Calculated properties

## Si: the Si(001) surface with 1 Al and 2 O added, structure da896a
PBEsol results
energy relative to the starting structure: -1.54 eV